First-principles data

SiOCH modeled as methylated amorphous SiO₂ with 2.8 Si-CH₃ and 1.4 OH groups per nm², following O-H* + MoO₂Br₂ → O-MoO₂Br* + HBr, reaction MoO2Br* + H2 → MoHOBr(OH)*, 1.45 nm² of surface per supercell / HSE06-D3(BJ)//r2SCAN+rVV10 (remark: not checked against measurements; one patch of a glass that a learned potential made; the slab may have a lower form) / activation barrier (from the adsorbed state) 1.62 eV / transition-state energy (relative to the separated reactants) 1.55 eV / reaction energy (from the separated reactants to the adsorbed products) 0.41 eV
GaAs(110) surface with every top-layer Ga capped by one OH and every top-layer As capped by one H, reaction O-H* + SiMe3(NMe2) → O-SiMe3* + HNMe2 (first ligand exchange), slab model with a 1.35 nm² lateral cell / rev-vdW-DF2//r2SCAN+rVV10 (remark: r2SCAN+rVV10 missed its lab check on barriers) / activation barrier (from the adsorbed state) 0.72 eV / transition-state energy (relative to the separated reactants) 0.04 eV / reverse barrier (from the adsorbed products) 1.32 eV / overall barrier (largest rise from any state to a later one, desorption included) 0.72 eV
Re(0001) with 1.0×10¹⁴ F/cm² on its terrace, etch step *ReF + *F → ReF2(g) (the Re is an adatom, and takes F from the terrace), periodic surface cell, 1.05 nm² in area / rev-vdW-DF2//r2SCAN+rVV10 (remark: not checked against measurements; a higher saddle may lie on the way) / activation barrier 0.58 eV / reverse barrier (from the adsorbed products) 0.71 eV
unpassivated Ge(111)-2×2 surface with germanium adatoms, reaction Si2H6(g) → Si2H5* + H* (dissociative adsorption; Si2H5 goes to the Ge rest atom and H to the Ge adatom) at an adatom and the nearest rest atom (bare Ge and bare Ge), slab model with a 1.66 nm² lateral cell / HSE06-D3(BJ)//r2SCAN+rVV10 (remark: r2SCAN+rVV10 missed its lab check on barriers; a lower path may exist) / activation barrier (from the adsorbed state) 0.79 eV / transition-state energy (relative to the separated reactants) 0.24 eV / reverse barrier 1.58 eV / overall barrier (largest rise from any state to a later one) 0.79 eV
(1̄11) facet of monoclinic HfO₂ bearing 2.3 terminal and 2.3 bridging hydroxyl (OH) groups per square nanometer, reaction SiMe3(NMe2) → SiMe3* + NMe2* (with further changes of bonds; SiMe3(NMe2) = (dimethylamino)trimethylsilane), 1.31 nm² of surface per supercell / optB88-vdW//r2SCAN+rVV10 (remark: r2SCAN+rVV10 missed its lab check on barriers; a lower path may exist) / activation barrier (from the adsorbed state) 1.22 eV / transition-state energy (relative to the separated reactants) 0.01 eV
fivefold-coordinated site on ScF₃(100), ligand transfer F* + Si(CH3)4 → CH3* + SiF(CH3)3, which hands CH3 to a top Sc atom (originally bonded to 5 F), periodic surface cell, 1.62 nm² in area / ωB97M-V//r2SCAN+rVV10 (remark: r2SCAN+rVV10 missed its lab check on barriers) / activation barrier (from the adsorbed state) 1.81 eV / transition-state energy (relative to the separated reactants) 0.98 eV / reverse barrier (from the adsorbed products) 0.92 eV
Ru (0001), bare, reaction C4H9S* → C4H9* + S* at a full inhibitor layer of butanethiol (bound by BuSH → C4H9S* + ½ H2; 5.7 per nm²), 1.57 nm² of surface per supercell / r2SCAN+rVV10 (remark: this method missed its lab check on layers' densities and losses) / activation barrier 0.73 eV
β-Si3N4(0001) with 6.0 OH and 6.0 NH per nm², reaction O-H* + Ru(dmbd)(CO)3 → O-Ru(CO)3(dmbd·H)* (Ru(dmbd)(CO)3 = tricarbonyl(2,3-dimethylbutadiene)ruthenium), 1.50 nm² cell / ωB97M-V//r2SCAN+rVV10 (remark: r2SCAN+rVV10 missed its lab check on barriers; the saddle may be that of another motion; the slab has a lower form) / activation barrier (from the adsorbed state) 1.23 eV / transition-state energy (relative to the separated reactants) 0.52 eV
Si(110) with a single hydrogen atom chemisorbed on each first-layer silicon atom, etch step (*Si)(*SiH)2SiH + HBr(g) → (*SiH)2SiHBr + *SiH (HBr breaking the Si-Si back bond), simulation box with 1.25 nm² in-plane area / RPBE//r2SCAN+rVV10 (remark: r2SCAN+rVV10 missed its lab check on barriers) / activation barrier (from the adsorbed state) 2.44 eV / transition-state energy (relative to the separated reactants) 2.49 eV / reverse barrier 2.47 eV / overall barrier (largest rise from any state to a later one) 2.49 eV
clean TiN (100) facet, reaction [C4H9S]* + Zr(NMe2)4 → NMe2* + [C4H9S]Zr(NMe2)3 (Zr(NMe2)4 = tetrakis(dimethylamido)zirconium) at a full inhibitor layer of butanethiol (bound by BuSH → C4H9S* + ½ H2; 5.6 per nm²), less one molecule per cell,, 1.78 nm² of surface per supercell / rev-vdW-DF2//r2SCAN+rVV10 (remark: not checked against measurements; a higher saddle may lie on the way; from a constrained structure, not a true saddle; its electronic state is in doubt; the reference layer relaxed to a lower form) / activation barrier (from the adsorbed state) 3.53 eV
β-Ga₂O₃ (010), clean surface, ligand transfer O* + MoF6 → O-MoF5* + F*, which hands F to a top Ga atom (originally bonded to 3 O), periodic surface cell, 1.37 nm² in area / r2SCAN+rVV10 (remark: not checked against measurements; a surface atom is also pulled from its site; the surface is metastable, as it has a lower form) / activation barrier (from the adsorbed state) 0.63 eV
W (110), bare, reaction Ru(EtCp)2 → Ru(EtCp)* + EtCp* (Ru(EtCp)2 = bis(ethylcyclopentadienyl)ruthenium), 1.13 nm² of surface per supercell / rev-vdW-DF2//r2SCAN+rVV10 (remark: r2SCAN+rVV10 missed its lab check on barriers; a higher saddle may lie on the way; crowded by its periodic images; the adsorbed molecule has a nearly broken bond) / activation barrier (from the adsorbed state) 0.93 eV
Mo (110), bare, reaction C5H7N2* + H2 → IMe + H* at a full inhibitor layer of 1,3-dimethylimidazol-2-ylidene (bound by IMe → C5H7N2* + ½ H2; 2.6 per nm²), 1.54 nm² of surface per supercell / RPBE//r2SCAN+rVV10 (remark: r2SCAN+rVV10 missed its lab check on layers' densities and losses; a lower path may exist; the saddle may be that of another motion) / activation barrier (from the adsorbed state) 0.99 eV / transition-state energy (relative to the separated reactants) 1.02 eV / largest barrier from a minimum on the path itself 1.36 eV
clean Si(001)-2×1 with one Ga atom just underneath the site, reaction SiH2Cl2(g) → SiHCl2* + H* (dissociative adsorption) at the two atoms of one dimer (bare Si and bare Si), slab model with a 2.36 nm² lateral cell / r2SCAN+rVV10 (remark: this method missed its lab check on barriers) / activation barrier (from the adsorbed state) 0.17 eV / transition-state energy (relative to the separated reactants) -0.20 eV / reverse barrier 2.25 eV / overall barrier (largest rise from any state to a later one) 0.17 eV
amorphous TiO2 with 4.1 OH per nm², reaction OH* + BuSH → SBu* + H2O (BuSH = butanethiol), 1.46 nm² cell / rev-vdW-DF2//r2SCAN+rVV10 (remark: r2SCAN+rVV10 missed its lab check on barriers; one patch of a glass that a learned potential made) / activation barrier (from the adsorbed state) 0.34 eV / transition-state energy (relative to the separated reactants) -0.64 eV
amorphous Ta₂O₅ film surface with an areal OH density of 4.7/nm², reaction C5H13O2Si* + H* → C3H8 + C2H6O2Si* at a full inhibitor layer of trimethoxy(propyl)silane (bound by Si(nPr)(OMe)3 + H* → SiC5H13O2* + CH4O; 1.6 per nm²), 1.27 nm² of surface per supercell / rev-vdW-DF2//r2SCAN+rVV10 (remark: r2SCAN+rVV10 missed its lab check on layers' densities and losses; one patch of a glass that a learned potential made; the slab has a lower form) / activation barrier 1.77 eV / reaction energy (to the separated products) 0.40 eV